{"compound": "InMo3", "space_group": "Pm-3n, #223", "method": "WC", "lowest ω_opt(Γ) (< 0 if imaginary) [cm⁻¹]": 90.37}
{"compound": "ZnN6", "space_group": "C2, #5", "system": "+3% uniaxial strain along [100]", "method": "DFT-PBEsol", "average volume per atom [A^3/atom]": 14.2}
{"compound": "ZrPtO4", "space_group": "I41md", "method": "DFT-HSE06", "average volume per atom [A^3/atom]": 11.8}
{"compound": "SnGe7Si4", "space_group": "P1", "system": "-0.8% biaxial strain in the (001) plane", "method": "HISS+SOC", "theoretical Eg (direct) [eV]": 1.395, "strain energy [meV/atom]": 1.864, "⟨σ∥⟩ (tension positive) [GPa]": -1.698}
{"compound": "AuCu2", "space_group": "Immm, #71", "method": "DFT-r2SCAN", "theoretical density [g/cc]": 13.23, "average distance from each atom to its closest neighbor [Å]": 2.606, "lattice parameter a [Å]": 2.752, "length of lattice vector b [Å]": 3.591, "cell length c [Å]": 8.231, "mean Cu-site bond distance (CN = 12) [Å]": 2.674}
{"compound": "AlPS3Se", "space_group": "P1, #1", "system": "+1.6% biaxial strain in the (001) plane, other dimensions held", "method": "DFT-r2SCAN", "lowest ω_opt(Γ) (< 0 if imaginary) [cm⁻¹]": 79.69, "mean high-frequency relative permittivity": 4.850, "long-wavelength index of refraction (isotropic average)": 2.202}
{"compound": "Ni6Zr2HfSc3", "space_group": "C2/m, #12", "system": "+2% biaxial strain in the (001) plane", "method": "DFT-HSE06", "average volume per atom [A^3/atom]": 16.3}
{"compound": "Zn2KBS3Cl2", "space_group": "R32, #155", "method": "DFT-PBEsol", "remark": "doubtful", "hole conductivity effective mass (directional harmonic mean) [mₑ]": 1.018}
{"compound": "HgCd5S4Te2", "space_group": "R3", "method": "v2-sregTM", "hole conductivity effective mass (directional harmonic mean) [mₑ]": 0.242}
{"compound": "sodium hexafluorotantalate (NaTaF6)", "space_group": "Fm-3m, #225", "method": "PBEsol+D3(BJ)-ATM", "remark": "doubtful", "electron effective mass [mₑ]": 7.09}
{"compound": "BaAuNaSe2", "space_group": "P2/c, #13", "method": "DFT-r2SCAN", "heat of formation [eV atom⁻¹]": -1.40}
{"compound": "Nb2CdC", "space_group": "P63/mmc", "method": "DFT-PBEsol", "bulk modulus K [GPa]": 163}